First-principles data

Au2In3Sb (R3m) by GGA-PBEsol -> V/N 23.9 A^3/atom